Task: estimate the DFT-HSE06 result for Sc3Ga3Al2N8 (P-4).
Answer: calculated widest DOS gap near the Fermi level E<sub>F</sub> 4.070 eV and calculated HOMO-LUMO gap 4.070 eV

In experiments on undoped Mg2SiO4 (forsterite, Pnma), the band gap is 8.7 eV (300 K, normal-incidence specular reflectance).
Q: What does DFT-HSE06 give for cobalt replacing silicon (Co<sub>Si</sub>) in orthorhombic magnesium orthosilicate (Cmc2<sub>1</sub>) (on 1 of 10 sublattice sites)?
A: The calculated widest DOS gap near the Fermi level E<sub>F</sub> is 2.666 eV, the calculated HOMO-LUMO gap is 2.666 eV, the net spin magnetisation per cell is 1 μB and the maximum spin magnetic moment on a single atom is 0.929 μB.

Q: What does DFT-HSE06 give for a neutral vacant tellurium site (Va<sub>Te</sub>) (site 4 of 5) in rhombohedral ordered Mg<sub>0.2</sub>Hg<sub>0.8</sub>Te (R3m) (40 atoms per supercell)?
A: The calculated widest DOS gap near the Fermi level E<sub>F</sub> is 0.702 eV and the calculated HOMO-LUMO gap is 0.702 eV.

Q: What does DD-r2SCANH give for Cs2AlF5 (P4/mmm)?
A: The calculated widest DOS gap near the Fermi level E<sub>F</sub> is 11.42 eV and the calculated HOMO-LUMO gap is 11.42 eV.